1. rhombohedral Al2ZrHfC2N2 (space group R-3m): r2SCAN meta-GGA ΔH_f -1.07 eV per atom
2. triclinic V7TiMnAg7O8F32 (space group P1): HSEsol ΔH_f -2.45 eV per atom
3. monoclinic Al16Ga8In7SbO48 (space group P2): HSE06 hybrid DFT ΔH_f -2.36 eV per atom
4. monoclinic Mo7NiK16O32 (space group Pm), spin polarization neglected: r²SCAN+U ΔH_f -2.03 eV per atom
5. rhombohedral IrSr2O5 (space group R3): r2SCAN meta-GGA ΔH_f -2.04 eV per atom
6. orthorhombic BaGeO3 (space group Pnma): r2SCAN meta-GGA ΔH_f -2.44 eV per atom
7. tetragonal CuNb4Ge3 (space group I4/mcm): r2SCAN meta-GGA ΔH_f -0.43 eV per atom
8. orthorhombic InLi2 (space group Cmcm): r2SCAN meta-GGA ΔH_f -0.36 eV per atom
9. Fe3Ir5 (space group Cmmm): r2SCAN meta-GGA ΔH_f -0.12 eV per atom
10. tetragonal Ga3Ta2Zr3C (space group P4/mmm): r2SCAN meta-GGA ΔH_f -0.43 eV per atom
11. triclinic Ti7C6 (space group P-1): r2SCAN meta-GGA ΔH_f -0.99 eV per atom
12. Zn4GaAlAs2Se4 (space group C2): r2SCAN meta-GGA ΔH_f -0.72 eV per atom
13. tetragonal V4Si4SbAs3 (space group P4mm): revTPSS ΔH_f -0.49 eV per atom
14. orthorhombic Hf10Ge4Si8SbTe (space group Pmm2): r2SCAN meta-GGA ΔH_f -0.70 eV per atom
15. zinc-blende GaP (space group F-43m): r²SCAN+rVV10 ΔH_f -0.52 eV per atom; vs expt.: formation enthalpy = -102 kJ/mol (cubic)
16. LaCeO2 (space group P-6m2): r2SCAN meta-GGA ΔH_f -2.97 eV per atom